Computed values

According to r2SCAN+SOC, ordered LaSe0.8S0.2 (100) [I4/mmm] (8.5 Å film) has a work function of 2.28 eV.

At the r²SCAN level, a neutral Ga-on-C antisite in Ti2GaC [R-3m] (28-atom cell) shows a mean outward shift of the defect site's first shell of neighbours of 0.256 Å and a largest shift of a host atom of 0.257 Å.

At the GGA-PBEsol level, the Li_i^0 defect in lithium arsenide [P63/mmc] (24-atom cell, As-rich) shows a formation energy of 1.59 eV.

At the optB88-vdW level, Ge2Te [P21/m] shows a volume of 29.4 Å³ per atom.

At the rev-vdW-DF2 level, Y6SiTe3S2 (100) [C2/m] (10.0 Å film) shows a work function of 2.90 eV.

At the r²SCAN level, the V_Rh^0 defect in Fe7Rh [R-3m] (32-atom cell) shows a mean outward shift of the defect site's first shell of neighbours of -0.062 Å and a largest shift of a host atom of 0.148 Å.

At the MACE-MPA-0 (machine-learned potential) level, HfZrAs2S2 [Imm2] (remark: without LO-TO splitting) shows a highest zone-center phonon of 305 cm⁻¹.

At the HSE level, the Pb_Au defect (next to 9 Au and 3 Sn) in zeta′-Au5Sn (1 in 20) (remark: doubtful) shows a density of states within about 0.4 eV of the Fermi level of 0.241 states/eV per atom.